Simulation summary

| compound | case | method | remark | core-level C 1s binding-energy shift (relative to C bonded to H, 2 C and Zr in gaseous ZrCp(NMe2)3) [eV] |
|---|---|---|---|---|
| (101)-oriented α-cristobalite SiO$_2$ with a single-silanol surface concentration of 4.9 × 10¹⁴ cm⁻² | C atom (in C7H12NZr; bonded to H, 2 C and Zr; one of 5 alike) of the adsorbed product of the step O-Zr(C5H5)(NMe2)2* → O-ZrH(C5H5)(NMe2)* + MeN=CH2 (earlier: ZrCp(NMe2)3 binds at O-H and loses NMe2 as HNMe2), θ = 0.61 nm⁻² | PBEsol ΔSCF on r2SCAN+rVV10 geometries | not checked against measurements; the product may have lower forms | 0.53 |